DFT results

(101) surface of α-cristobalite SiO₂ with 4.9 Q³ silanols/nm², band of the torsion of OH bonded to Mo (the lower in wavenumber of 2 such; one mode per cell) at the reacting site after the step O-MoCl3(OH)* + H2O → O-MoCl2(OH)2* + HCl (earlier: MoCl5 binds at O-H and loses Cl as HCl, then H2O replaces the grafted group's Cl with OH, releasing HCl), A_cell = 1.6 nm² by DFT-PBEsol (remark: not checked against measurements; the product may have lower forms) -> infrared intensity (per cell, field normal to the surface) 45 km/mol